DFT results

We ran HSE on interstitial F atom in a stack of amorphous HfO₂ and amorphous SiO₂ contacted on both sides by TiN(001) electrodes, with 1.7 additional O atoms per square nanometre (2.0 Å from the electrode's outer plane at interface 2 (with the amorphous SiO2), 8.6×10¹³ per cm²) (remark: one site in one model; only its sign was checked against measurements) and found that its change in n-type Schottky barrier height, ΔSBH_n (positive with rising EWF) is 0.13 eV.